Computed values

Pd₅InSb (P4/mmm, #123) by revTPSS -> N(E) within ~0.2 eV of EF 0.192 states/eV per atom
NiSi (Pmmn, #59) by GGA-PBEsol -> N(E) within ~0.2 eV of EF 0.277 states/eV per atom, average vF 5.918 10⁵ m/s
Hf₂Zr₃N₄ (P-3m1, #164) by DFT-LDA (remark: doubtful: the average over energy may be far from the value at the Fermi level itself, and can even change the other way) -> N(E) within ~0.2 eV of EF 0.452 states/eV per atom
Fe₇Pb (I4/mmm, #139) by SCAN -> N(E) within ~0.2 eV of EF 0.584 states/eV per atom, spin polarization around the Fermi energy -39.23 %, maximum local spin moment 2.735 Bohr magnetons
MgPd₅Al₄ (P4/mmm, #123), -3% biaxial strain in the (100) plane by OFR2 -> N(E) within ~0.2 eV of EF 0.344 states/eV per atom, average in-plane stress (σxx + σyy)/2 (tensile > 0) -3.464 GPa
TaNbPdS₆ (Cm, #8) by rev-vdW-DF2 -> N(E) within ~0.2 eV of EF 0.152 states/eV per atom
Sb₂Se₅ (C2/m, #12), on the lattice of As2Se5 by BEEF-vdW -> N(E) within ~0.2 eV of EF 0.151 states/eV per atom
Hf₃SnSi (Cmmm, #65) by DFT-LDA (remark: doubtful) -> N(E) within ~0.2 eV of EF 0.738 states/eV per atom
CaMgSb (I4/mmm) by r2SCAN+SOC -> N(E) within ~0.2 eV of EF 0.208 states/eV per atom
W₃Mo₂N₅ (Cm, #8), -1% biaxial strain in the (001) plane by rSCAN -> N(E) within ~0.2 eV of EF 0.511 states/eV per atom
Zr₂CN (C2/m, #12), on the lattice of Ti2CN by DFT-LDA -> N(E) within ~0.2 eV of EF 0.216 states/eV per atom
Nb₄SiC₅ (R3m, #160), on the lattice of Ge4SiC5 by LAK -> N(E) within ~0.2 eV of EF 0.560 states/eV per atom